First-principles data

As2Te3 in P2_1/c, No. 14 | r²SCAN+rVV10 | shear modulus: 13 GPa | Young's modulus: 31 GPa
PbZrO4 in P2/c, No. 13 | DFT (r2SCAN) | energy of formation: -2.3 eV per atom